Computed values

formula & symmetry & theory & remark & ΔE$_{mix}$ vs. Immm Au$_{5}$SnAs$_{2}$ and Immm Pd$_{5}$SnAs$_{2}$ [meV atom⁻¹] \\
\hline
palladium gold tin arsenide (PdAu$_{4}$SnAs$_{2}$) & No. 71 & PET-MAD-S 1.6 (machine-learned potential) & doubtful: the cell and its end members may not have kept one structure & -12.26 \\
Pd4AuSnAs2 & Immm & DFT (LDA) & doubtful: it includes the strain energy of another functional's geometry & 1.060 \\